Calculated properties

[r²SCAN] La4Ir3Ga in Pmm2: interband ε2 (3 eV) = 14, interband ε2 (5 eV) = 8.5
[r2SCAN+rVV10 shifted to the HSE06 gap] Ca₃Bi₂Te₆ in R3̄m, no. 166: calculated onset above band gap = 0.26 eV, onset of direct absorption at 10 per μm = 1.98 eV, direct absorption at 589 nm = 19 per μm, efficiency of an ideal solar cell 0.5 μm thick by direct absorption = 26.9 %
[r²SCAN] YCo₃Si₂ in Imma, no. 74: mean Bader charge (Y) = 1.71 e, mean Bader charge (Co) = -0.66 e, mean Bader charge (Si) = 0.13 e
[r2SCAN+rVV10] InSb₂S₄F in C2/m, no. 12: elastic constant (C11) = 50.8 GPa, elastic constant (C12) = 29.7 GPa, elastic constant (C13) = 20.3 GPa, elastic constant (C22) = 112 GPa, elastic constant (C23) = 18.7 GPa, elastic constant (C33) = 30.2 GPa
[r²SCAN] FeNi₄Pd in C2/m, no. 12: volume = 11.6 Å³ per atom
[r2SCAN+SOC] Ag₂MgGaF₇ weberite: valence spin splitting = 0.00 meV, valence spin splitting coefficient α = 0.00 eV Å, conduction spin splitting = 0.00 meV, conduction spin splitting coefficient α = 0.00 eV Å
[GW (G0W0 from r2SCAN)] cesium dihydrogen arsenate in Fdd2, no. 43: calculated band gap = 7.65 eV
[r²SCAN] UNpO₅ in C2/c, no. 15: electron density of states mass = 8.2 m_e, effective density of conduction states at 300 K = 5.9e+20 per cm³, distance to the next conduction band of its spin = 0.00 eV, hole density of states mass = 34 m_e, effective density of valence states at 300 K = 4.9e+21 per cm³, distance to the next valence band of its spin = 0.00 eV
[r²SCAN] CaLaNiZn in Amm2, no. 38: electrons per atom (filled shells, Zn 3d) = 10, band centre from the Fermi level (filled shells, Zn 3d) = -7.37 eV
[r²SCAN] CaAuZnGe₂ in I4̄m2, no. 119: resistivity times mean free path along worst axis = 22.8 ×10⁻¹⁶ Ω m²
[HSE06] NaPr₂OsO₆ in P2₁/c, no. 14 (remark: 4f levels left out): calculated least direct gap = 2.74 eV
[r2SCAN shifted to the HSE06 gap] Gd₄Zr₃O₁₂ in P1̄, no. 2: refractive index at 589 nm (at 41° from c) = 2.03, refractive index at 589 nm (at 41° from a) = 2.06, refractive index at 589 nm (at 36° from b) = 2.07
[r2SCAN+rVV10] La₆GeSb₅ in C2/m, no. 12: resistivity times mean free path along worst axis = 34.9 ×10⁻¹⁶ Ω m²
[r²SCAN] silver indium tungstate in P2/c, no. 13: hydrostatic bulk modulus = 110 GPa
[r2SCAN+rVV10] RbV₃Sb₅ in P6/mmm, no. 191: colour CIELAB (L*) = 69, colour CIELAB (a*) = 2, colour CIELAB (b*) = 1, colour CIELAB (C*) = 2
[r²SCAN] SrZnInGa₂ in Imm2, no. 44: calculated band gap = 0.00 eV
[r²SCAN] VMo3Ga2C2 in P3m1: formation energy = -0.24 eV per atom
[r2SCAN+rVV10 shifted to the HSE06 gap] Ba₂SnTe₂F₂ in P4̄m2, no. 115: calculated onset above band gap = 0.41 eV, onset of direct absorption at 10 per μm = 2.01 eV, direct absorption at 589 nm = 16 per μm, efficiency of an ideal solar cell 0.5 μm thick by direct absorption = 19.4 %
[r²SCAN] YAl8 in I4/mmm: interband ε2 (3 eV) = 14, interband ε2 (5 eV) = 3.1
[r²SCAN] Y₂Pd₁₂Sn₇ in P3̄, no. 147: states at the Fermi level per eV per atom of its element (Y 4d) = 0.71, states at the Fermi level per eV per atom of its element (Pd 4d) = 0.17, states at the Fermi level per eV per atom of its element (Sn 5s) = 0.036, states at the Fermi level per eV per atom of its element (Sn 5p) = 0.33
[r²SCAN] Ag6Au5Sn in Immm: states at the Fermi level per eV per atom of its element (Ag 4d) = 0.046, states at the Fermi level per eV per atom of its element (Au 5d) = 0.075, states at the Fermi level per eV per atom of its element (Sn 5s) = 0.095, states at the Fermi level per eV per atom of its element (Sn 5p) = 0.54
[r²SCAN] SrRh₃P₃ in C2/m, no. 12: unscreened plasma energy of free electrons = 2.92 eV, least unscreened plasma energy over polarisations = 2.16 eV, lowest plasmon = 17.84 eV, sunlight absorbed by an opaque piece = 47 %, daylight through a 10 nm film = 29 %, width of hyperbolic range = 0.00 eV
[r²SCAN] VCoPt2 in P4/mmm: mean Bader basin volume (V) = 9.2 Å³, mean Bader basin volume (Co) = 10.8 Å³, mean Bader basin volume (Pt) = 17.5 Å³
[r2SCAN+U] KBaUO₄ in I4mm, no. 107: nearest neighbours (U–O) = 2.05 Å, nearest neighbours (Ba–O) = 2.57 Å, nearest neighbours (K–O) = 2.65 Å